| compound | symmetry | case | functional | remark | result |
|---|---|---|---|---|---|
| Na<sub>2</sub>SrS<sub>2</sub> | I4/mmm, no. 139 | - | PET-OMAD-S (machine-learned potential) | - | lowest optical phonon at the zone centre (negative if imaginary) 42.74 cm⁻¹ |
| KHgN3O6 | R3 | - | vdW-DF-cx | - | lowest optical phonon at the zone centre (negative if imaginary) 69.65 cm⁻¹ |
| CdV<sub>4</sub>O<sub>10</sub> | Amm2, no. 38 | - | PET-OMat-S (machine-learned potential) | - | lowest optical phonon at the zone centre (negative if imaginary) 66.35 cm⁻¹ |
| Mg<sub>3</sub>Y<sub>2</sub>Si<sub>2</sub> | C2/m, no. 12 | - | DFT-PBEsol | - | lowest optical phonon at the zone centre (negative if imaginary) 125.6 cm⁻¹ |
| C<sub>6</sub>H<sub>4</sub>Br<sub>2</sub>O<sub>2</sub>Se | Pc, no. 7 | - | rVV10 | - | lowest optical phonon at the zone centre (negative if imaginary) 23.61 cm⁻¹ |
| MgCu<sub>6</sub>Ge | P4/mmm, no. 123 | - | HISS | doubtful: it relaxed to a cell whose proportions differ from the given one's by over 8% | lowest optical phonon at the zone centre (negative if imaginary) 96.22 cm⁻¹ |
| Sr2ScCuO6 | Fm-3m | - | MACE-MPA-0 (machine-learned potential) | - | lowest optical phonon at the zone centre (negative if imaginary) -51.34 cm⁻¹ |
| Cu<sub>7</sub>V | Fm-3m, no. 225 | - | HISS | - | lowest optical phonon at the zone centre (negative if imaginary) 92.61 cm⁻¹ |
| NbBaAs<sub>2</sub> | R-3m, no. 166 | - | PET-OMAD-S (machine-learned potential) | - | lowest optical phonon at the zone centre (negative if imaginary) 89.14 cm⁻¹ |
| ZrMoCN | P4mm, no. 99 | - | PET-OMat-S (machine-learned potential) | - | lowest optical phonon at the zone centre (negative if imaginary) -162.9 cm⁻¹ |
| RuZrSi<sub>4</sub>C<sub>6</sub> | Pmm2, no. 25 | - | MACE-MPA-0 (machine-learned potential) | - | lowest optical phonon at the zone centre (negative if imaginary) 55.22 cm⁻¹ |
| Co7Pd | P-6m2 | - | MACE-MPA-0 (machine-learned potential) | - | lowest optical phonon at the zone centre (negative if imaginary) 98.32 cm⁻¹ |
| NiFe<sub>4</sub>Mn<sub>5</sub> | P4/mmm, no. 123 | - | PET-OMat-S (machine-learned potential) | - | lowest optical phonon at the zone centre (negative if imaginary) 86.93 cm⁻¹ |
| In<sub>4</sub>La<sub>3</sub>Ge<sub>2</sub> | C2/m, no. 12 | - | MACE-MPA-0 (machine-learned potential) | - | lowest optical phonon at the zone centre (negative if imaginary) 35.35 cm⁻¹ |
| MoAu5 | P-62m | - | EAM (force field) | - | lowest optical phonon at the zone centre (negative if imaginary) 49.54 cm⁻¹ |
| InCaSbSe | R3m, no. 160 | - | DFT-PBEsol | - | lowest optical phonon at the zone centre (negative if imaginary) 31.04 cm⁻¹ |
| Cd<sub>2</sub>UO<sub>5</sub> | C2/c, no. 15 | biaxial ε<sub>∥</sub> = +2%, (001) plane | DFT-PBEsol | - | lowest optical phonon at the zone centre (negative if imaginary) 51.38 cm⁻¹; mean electronic relative permittivity 5.074; long-wavelength refractive index (mean over directions) 2.252 |
| SnMg<sub>4</sub>Se<sub>2</sub>Te<sub>3</sub> | R3m, no. 160 | - | PET-OMAD-S (machine-learned potential) | - | lowest optical phonon at the zone centre (negative if imaginary) 46.37 cm⁻¹ |
| ZrNbO4 | I-4m2 | - | SevenNet-l3i5 (machine-learned potential) | - | lowest optical phonon at the zone centre (negative if imaginary) 95.44 cm⁻¹ |
| PbAg<sub>4</sub> | C2/m, no. 12 | - | DFT-PBEsol | - | lowest optical phonon at the zone centre (negative if imaginary) 56.99 cm⁻¹ |
| AlAgGeSe<sub>4</sub> | I-4, no. 82 | - | DFT-PBEsol | - | lowest optical phonon at the zone centre (negative if imaginary) 51.10 cm⁻¹; mean electronic relative permittivity 8.817; long-wavelength refractive index (mean over directions) 2.969 |
| Zn7Al | Fm-3m | - | DFT-PBEsol | - | lowest optical phonon at the zone centre (negative if imaginary) 123.5 cm⁻¹ |
| CuAg<sub>7</sub> | P4/mmm, no. 123 | - | MACE-MPA-0 (machine-learned potential) | - | lowest optical phonon at the zone centre (negative if imaginary) 40.93 cm⁻¹ |
| WPO<sub>5</sub> | C2/c, no. 15 | - | PET-MAD-S 1.6 (machine-learned potential) | doubtful: it relaxed to a cell whose proportions differ from the given one's by over 8% | lowest optical phonon at the zone centre (negative if imaginary) 68.77 cm⁻¹ |
| TiVGe2 | Pmm2 | - | DFT-PBEsol | - | lowest optical phonon at the zone centre (negative if imaginary) 87.69 cm⁻¹ |
| InCd<sub>3</sub> | Pm-3m, no. 221 | - | DFT (r2SCAN) | - | lowest optical phonon at the zone centre (negative if imaginary) 56.38 cm⁻¹ |
| In<sub>2</sub>PdLu<sub>6</sub> | P-62m, no. 189 | - | PET-OMat-S (machine-learned potential) | - | lowest optical phonon at the zone centre (negative if imaginary) 48.36 cm⁻¹ |
| HgPtBa<sub>2</sub>N | P4/mmm, no. 123 | - | hybrid DFT (HSE06) | - | lowest optical phonon at the zone centre (negative if imaginary) 36.00 cm⁻¹ |
| LaLiTe<sub>2</sub> | R-3m, no. 166 | - | DFT (r2SCAN) | - | lowest optical phonon at the zone centre (negative if imaginary) 87.18 cm⁻¹ |
| BaSr2Hg4 | Immm | - | PET-OMat-S (machine-learned potential) | - | lowest optical phonon at the zone centre (negative if imaginary) 27.15 cm⁻¹ |
| V<sub>2</sub>CrCN<sub>2</sub> | I4/mmm, no. 139 | - | PET-OMat-S (machine-learned potential) | not the ground state | lowest optical phonon at the zone centre (negative if imaginary) -142.8 cm⁻¹ |
| NbHf<sub>2</sub>Te<sub>6</sub> | C2/m, no. 12 | - | rVV10 | - | lowest optical phonon at the zone centre (negative if imaginary) 45.57 cm⁻¹ |